Calculated properties

compound; case; theory; N_unpaired (q = +1); N_unpaired (q = -1); N_unpaired (q = -2); N_unpaired (q = -3); local magnetic moment on the Se atom in charge state -2, within its PAW sphere [μB]
α-silicon nitride; Se_N, Wyckoff position 6c, coordinated by 3 Si at an average distance of 1.73 Å; DFT-r2SCAN; 0.0; 0.0; 1; 0.0; 0.10